First-principles data

Crystal  Case  Functional  Remark  Isotropic part of the ²⁹Si hyperfine tensor [MHz]  Axial component b of the ²⁹Si hyperfine tensor (A∥ = a + 2b) [MHz]
Si  substitutional Tc (TcSi), charge 0, spin 1/2, about D2d symmetry, nucleus: Si with 4 Si at 2.36 Å, 5.93 Å from the atom with the most spin, mean of 4 alike  DD-PBE0 on HSE06 geometries  the isotropic part lacks core polarization  -1.57  -0.55